Simulation summary

ScBi2SbSe6 [Cm], isolated sheet, 2L | HISS (remark: doubtful) | electron affinity 5.2 eV
KCuTe [P63/mmc], (11-20) facet, d_slab = 4.4 Å | DFT (LDA) | electron affinity 1.9 eV
FrLi2As, (010)-cut slab, thickness ≈ 14 Å, indices referred to the ordered cell | DFT-HSE06 | electron affinity 1.8 eV
CaZnP [C2/m], (001) facet, d_slab = 12.5 Å | HSEsol | electron affinity 1.9 eV
Pb4SnS5 [I4/m], (100) facet, d_slab = 9.3 Å | DFT-HSE06 (remark: doubtful: the cells may differ in a second way, such as a distortion that only some of them made, so their differences needn't come from the stated change) | electron affinity 3.2 eV
MgBe2Te3 [Cc], (010) facet, d_slab = 18.9 Å | HISS | electron affinity 3.0 eV
MgGeN2 [I-42d], (110) facet, d_slab = 8.3 Å | DFT-HSE06 | electron affinity 3.0 eV
SrCdAsI [R-3m], sheet, 2 layers | DFT-PBEsol | electron affinity 4.8 eV
CsRbLa2O4 [P-6m2], (11-20) facet, d_slab = 7.4 Å | r²SCAN+D4 | electron affinity 0.6 eV
Na2ThAg2Se4 [C2/m], (001) facet, d_slab = 20.8 Å | DFT-PBEsol | electron affinity 2.7 eV
YTaO4 [I41md], (100) surface, 10.4 Å film | DFT-r2SCAN | electron affinity 3.6 eV
Mg2SSe [I-42d], (110) facet, d_slab = 8.2 Å | PBEsol+D3(BJ) | electron affinity 3.4 eV